gaseous ZnMe(OiPr) was studied in PBE0-D3(BJ), where its d(Zn-C), centre to ligand equals 1.905 Å, its d(Zn-O), centre to ligand equals 1.770 Å, its IAO net atomic charge on the central zinc atom equals 1.27 e and its Bader partial charge on the Zn centre equals 0.98 e.

Within LAK on r²SCAN geometries, a Zn atom (neighbours O at 1.88, 1.95, 2.03 and 2.07 Å; H at 1.92 Å; nearest metal Zn at 2.81 Å; 1.92 Å from the defect) at interstitial H (charge 0; as H on metal; nearest metals Zn at 1.7 Å, Zn at 1.9 Å, Zn at 2.9 Å, Zn at 3.0 Å and Ga at 3.1 Å) in amorphous Ga-Zn mixed oxide with a molar Ga-to-Zn ratio of 1:2 (remark: a learned potential made the glass; this form is never the stable one in HSE06) is found to have a spin-up minus spin-down s-electron count in the atomic PAW sphere of -0.008 electrons, an atomic p spin population (PAW sphere) of -0.001 electrons and a n_d↑ − n_d↓ in the atom's PAW sphere of 0.056 electrons.

A surface Si atom (bonded to H and 2 Si, and to C of the adsorbate; 0.1 Å above the adsorbate-free surface's top heavy atom; one of 2 alike) beside reacted NiCp2 (inserted into a surface Si-Si bond) on Si(100)-(2×1) with two H atoms per dimer, one at each end (θ = 0.85 nm⁻²) was studied in r²SCAN+rVV10 (remark: other products may be lower), where its interatomic distance between bonded Si and H atoms equals 1.50 Å, its internuclear distance of the silicon-silicon bond equals 2.35 Å and its surface–adsorbate Si–C bond length equals 1.92 Å.

*SiHCH₃ → *SiCH₃ + *H on NiSi₂(111) (Si-terminated) was studied in RPBE//rev-vdW-DF2 (remark: not checked against measurements), where its reaction energy for separately adsorbed reactants and products equals -0.14 eV.

Within LAK on r²SCAN geometries, an O atom (bonded to 3 In and 1 Ga; 3.90 Å from the defect) at interstitial H (charge -1; as a hydroxyl; nearest metals Ga at 2.4 Å, In at 2.5 Å, In at 2.8 Å, In at 3.2 Å and Zn at 3.3 Å) in a-InGaZnO₄ model prepared by cooling at 3 K/ps (remark: such values missed their lab check; a learned potential made the glass; it may ionize in a larger cell; metals trap two of the electrons, and in HSE06 such forms are almost never as stable as charge +1; includes a lasting rearrangement of the glass) is found to have an oxygen-17 quadrupolar coupling C_Q of 2.60 MHz.

A Ga atom (bonded to 5 O at 1.89 to 2.14 Å) in amorphous indium gallium zinc oxide with an atomic ratio of In:Ga:Zn = 4:2:3 (defect-free quenched configuration #1) was studied in r2SCAN (remark: such values missed their lab check; a learned potential made the glass), where its NQCC C_Q for Ga-71 equals 4.6 MHz and its electric field gradient asymmetry parameter equals 0.76.

Within r2SCAN, O on Ge's site in diamond-cubic Ge (Fd-3m) (net spin 1 μB at charge -1 and 0 μB at charge -2) (remark: it has rearranged away from the named sites) is found to have a configuration coordinate displacement ΔQ for the -1/-2 transition of 2.65 amu^½ Å and a peak atomic displacement for the -1/-2 charge-state pair of 0.22 Å.

Within harmonic transition-state theory on optB88-vdW//rev-vdW-DF2, the MoH₂ + H → MoH + H₂ reaction with all species adsorbed on Mo(110) (remark: the same calculation in rev-vdW-DF2 missed its lab check on barriers; only an estimate, as no saddle converged) is found to have a log10 k_fwd (s⁻¹ per site, unit coverages) at 200 °C of 1.1, a log10 k_fwd (s⁻¹ per site, unit coverages) at 300 °C of 3.3, a log10 k_fwd (s⁻¹ per site, unit coverages) at 400 °C of 4.9 and a log10 of the reverse rate constant in s⁻¹ at 300 °C, per site at unit coverages of 11.8.

Within LAK, YAu₂ (I4/mmm, #139) (remark: not checked against measurements) is found to have a ballistic-limit conductance per cross-sectional area, current crossing the (001) plane of 0.511 ×10¹⁵ S/m², a ballistic-limit conductance per cross-sectional area, current crossing the (100) plane of 0.438 ×10¹⁵ S/m², a ballistic-limit conductance per cross-sectional area, current crossing the (110) plane of 0.451 ×10¹⁵ S/m², a ballistic-limit conductance per cross-sectional area, current crossing the (101) plane of 0.463 ×10¹⁵ S/m², a ballistic-limit conductance per cross-sectional area, current crossing the (111) plane of 0.462 ×10¹⁵ S/m² and a mean ballistic G/A, averaged over all planes of 0.480 ×10¹⁵ S/m².

Within r2SCAN, fluorine substituting for oxygen in amorphous indium gallium oxide with In:Ga = 3:1 (mean over sites, E_F = E_c, versus ½F₂ and ½O₂) (remark: a learned potential made the glass; not checked against measurements; some sites trap no further electrons) is found to have an E_f (q = +1) of -1.27 eV.

Within HISS, Tc on Ga's site in monoclinic Ga2O3 (on the Ga site with 6 O neighbours at a mean 2.00 Å, net spin 2 μB at charge +2 and 3 μB at charge +1) is found to have a configuration coordinate displacement ΔQ for the +2/+1 transition of 1.96 amu^½ Å and a peak atomic displacement for the +2/+1 charge-state pair of 0.12 Å.

Within LDA on r²SCAN+rVV10 geometries, a free-standing (001) film of 6 cation layers cut from monoclinic (P21/c) HfO2 (2×1 cell, bare, doped with 1 La for Hf and 1 interstitial H per 53 Å² cell, dopants in the second cation layer) (remark: not checked against measurements; includes a lasting rearrangement of the host; includes a move of the H to the surface) is found to have a solution energy relative to hexagonal La₂O₃, H₂O and monoclinic HfO₂ of -0.014 eV per La and a doping-induced shift of the dopant-side vacuum level relative to the far-side vacuum level of -0.23 eV.

Within optB88-vdW//rev-vdW-DF2, the H-elimination step cyclo[C(CH₂CH₃)CH(O)CHCHCHCH]* → cyclo[C(CH₂CH₂)CH(O)CHCHCHCH]* + H* on an Ru(101̄5) slab (remark: not checked against measurements) is found to have a reaction energy for separately adsorbed reactants and products of -0.32 eV.

An In atom (bonded to 6 O; 3.70 Å from the defect) at an O vacancy holding one H (charge +1; as H on metal; the missing O was bonded to 1 In, 1 Ga and 2 Zn; nearest metals Zn at 1.6 Å, In at 2.0 Å, Ga at 2.5 Å, Zn at 3.1 Å and Zn at 3.3 Å) in amorphous In-Ga-Zn oxide (In:Ga:Zn = 1:1:2) was studied in r2SCAN (remark: such values missed their lab check, which had only other elements; a learned potential made the glass; includes a lasting rearrangement of the glass), where its ¹¹⁵In nuclear quadrupole coupling constant (C_Q) equals 98 MHz and its electric field gradient asymmetry parameter equals 0.29.

The band of the Si-O stretch of OH bonded to Hf and Si (mixed with the motion of the slab's own bonds; one mode per cell) at the reacting site after the step O-H* + Hf(OMe)4 → O-Hf(OMe)3* + MeOH on α-cristobalite SiO₂(101) with a single-silanol density of 4.9 nm⁻² (lateral cell size 1.6 nm²) was studied in rev-vdW-DF2 (remark: the product may have lower forms), where its mean bond distance of the stretching bonds equals 1.678 Å.

a freestanding HfO₂ membrane with (211) faces and 4 cation layers, derived from the antipolar orthorhombic Pbca polymorph (Miller indices referred to a 10.0 × 5.2 × 5.0 Å cell, clean surface) was studied in r²SCAN+rVV10 (remark: not checked against measurements), where its surface energy per unit area (mean of both faces) equals 1.64 J m-2, its energy measured from that of the bulk P21/c monoclinic structure equals 595.7 meV per cation, its bulk energy difference ΔE, parent phase minus monoclinic (P21/c) phase equals 24.0 meV per cation and its absolute vacuum-level difference between the two surfaces equals 0.00 eV.

Within HSE06, an O dangling bond (backed by one Si) with added H near the interface of SiO2 on Si(001) (4.0 Å deep in a-SiO₂, measured from interface 1) (remark: one site in one model; a lower structure may be missing; this method missed its lab check) is found to have a ΔE_pass (molecular H₂ reference, E_F at Si midgap, negative if exothermic) of -1.81 eV.

the gas-phase reaction TiCl3(OiPr) → TiHCl3 + Me2CO was studied in transition-state theory on PBE0-D3(BJ) (remark: not checked against measurements; the saddle lies below the separated products; a structure keeps a stray imaginary mode), where its log10 of the HPL rate constant k∞ in s⁻¹ at 200 °C equals -9.7, its log10 of the HPL rate constant k∞ in s⁻¹ at 300 °C equals -5.7 and its log10 of the HPL rate constant k∞ in s⁻¹ at 400 °C equals -2.8.

Within harmonic transition-state theory on optB88-vdW//rev-vdW-DF2, the surface reaction AlI₃(ads) + CuI(ads) → AlI₄(ads) + Cu(ads) on Al-terminated θ-CuAl₂(001) (remark: the same calculation in rev-vdW-DF2 missed its lab check on barriers; further bonds break past the saddle) is found to have a log10 k_fwd (s⁻¹ per site, unit coverages) at 200 °C of 2.7, a log10 k_fwd (s⁻¹ per site, unit coverages) at 300 °C of 4.5 and a log10 k_fwd (s⁻¹ per site, unit coverages) at 400 °C of 5.7.

NaCu₄Sb₂ (R3̄m, #166) (r2SCAN-relaxed structure) was studied in LAK + Boltzmann transport with a constant mean free path (remark: the same calculation in r2SCAN missed its lab check; the mean Hall coefficient's sign depends on the scattering that is assumed; so anisotropic that a polycrystal's value can lie far from the mean; numerically unsure, as it hardly conducts in one direction), where its effective carrier density derived from the magnitude of the averaged Hall coefficient at 295 K equals 0.443 ×10²² cm⁻³.

Within r²SCAN+rVV10, the band of the rock of NH2 bonded to Hf and Si (one mode per cell) at the reacting site after the step N-HfCl3* + NH3 → N-HfCl2(NH2)* + HCl (earlier: HfCl4 binds at N-H and loses Cl as HCl) on β-Si₃N₄(0001) surface terminated with 6.0 NH₂ and 6.0 NH per nm² (lateral cell size 1.5 nm²) (remark: such values missed their lab check in r2SCAN+rVV10; the product may have lower forms; less sure, as it couples to atoms that were held) is found to have a vibrational frequency in the harmonic approximation of 838 cm⁻¹.

The reaction InCl3(THF)* + THF(g) → InCl3(THF)2* at a top In atom (originally bonded to 5 O) on bare bixbyite In₂O₃(111) surface (lateral cell area of 1.78 nm²) was studied in ωB97M-V//r²SCAN+rVV10 (remark: not checked against measurements; a state may be metastable), where its ligand uptake energy (negative = exothermic) equals -0.65 eV.

gadolinium-doped Hf₀.₅Zr₀.₅O₂ in the polar Pca2_1 phase, Gd on 6.25% of cation sites with compensating V_O on 1.56% of O sites ((111) thin film under -2% biaxial strain, one quasirandom Hf₁₅Zr₁₅Gd₂O₆₃ supercell) was studied in HSE06 on r²SCAN+rVV10 geometries (remark: not checked against measurements; 4f levels left out), where its calculated electronic band gap (counting any defect levels) equals 4.84 eV.

(Ca, Ta)-codoped w-GaN with Ca on 16.7% and Ta on 8.33% of cation sites (zero stress, single Ga₃₆Ca₈Ta₄N₄₈ SQS, lowest-energy unconstrained switching path found, 48 f.u. reversed) was studied in HSE06 on r²SCAN+rVV10 geometries (remark: not checked against measurements), where its polarization switching barrier equals 78.3 meV per formula unit.